Calculated properties

compound  symmetry  system  method  lowest optical phonon at the zone centre (negative if imaginary) [cm⁻¹]
CuPt₄  No. 139  -  PBEsol  61.83
L12 Rh₃Ta  -  under uniaxial strain of -1.2% in the [001] direction  HSE06  127.2